Calculated properties

With HSE06 hybrid DFT, we obtain for the ScRu3Sn2(10-10) surface in P-3m1 (11.7 Å thin film) a calculated electronic band gap of 0.00 eV.
With r2SCAN meta-GGA, we obtain for a thin (110)-oriented layer of Hf5In3 (thickness ≈ 11 Å, indexed as {100} in the underlying cubic cell, Mg substituted for the outermost In) a calculated electronic band gap of 0.00 eV.
Experiment gives bulk MoAs2 (C2/m) a band gap of 0 eV (a metal, no gap). Calculations on the MoAs2(010) surface in C2/m (6.6 Å thin film) with HSE06 hybrid DFT yield a calculated electronic band gap of 0.00 eV.
Calculations on the (110) surface of MgPtAs in F-43m (12.8 Å film) with DFT (PBEsol) yield a calculated electronic band gap of 0.00 eV.
Calculations on a two-dimensional crystal of Ga4Se3S in C2/m (2 layers thick) with r²SCAN+D3(BJ) yield a calculated electronic band gap of 2.09 eV.
Calculations on a two-dimensional crystal of TaWSe4 in Pmma (1-layer slab) with rVV10 yield a calculated electronic band gap of 0.00 eV.
With r²SCAN+SOC, we obtain for the WMoRu6(0001) surface in P-3m1 (8.6 Å thin film) a calculated electronic band gap of 0.00 eV.
With HSE06 hybrid DFT, we obtain for BaCaFeN2 in C2/m (remark: not the ground state; doubtful) a calculated electronic band gap of 0.80 eV.
Calculations on Cu4Si2SeS5 in Cm with HSE06 hybrid DFT yield a calculated electronic band gap of 2.40 eV.
Calculations on Rb2PdH4 in P42/mnm with DD-PBE0 yield a calculated electronic band gap of 5.85 eV.
Calculations on the In2AlNAs2(100) surface in I-4m2 (4.0 Å thin film) with HSE06 hybrid DFT yield a calculated electronic band gap of 1.23 eV.
With HSE06 hybrid DFT, we obtain for the (001) surface of ZrAg4 in Immm (7.3 Å film) a calculated electronic band gap of 0.00 eV.